Calculations on C4MoTa3 (space group R-3m) with vdW-DF-cx yield an electronic density of states near the Fermi level (within about 0.2 eV) of 0.369 states/eV per atom. Calculations on Ag3Cd (space group Pm-3m) with PBEsol yield an electronic density of states near the Fermi level (within about 0.2 eV) of 0.266 states/eV per atom and an average Fermi velocity of 12.79 10⁵ m/s. Calculations on Au3TaTe4 (space group P-42m) (+2% isotropic strain within the (001) plane) with optB88-vdW yield an electronic density of states near the Fermi level (within about 0.2 eV) of 0.101 states/eV per atom. With SCAN+rVV10, we obtain for Zr2Ti2C3 (space group C2/m) (+3% shear strain between [001] and [010]) an electronic density of states near the Fermi level (within about 0.2 eV) of 0.388 states/eV per atom.